Calculated properties

At the hybrid DFT (HSE06) level, lead zirconate titanate 50/50 in P4mm ((001)-plane biaxial strain: -3%) shows a calculated band gap of 2.97 eV.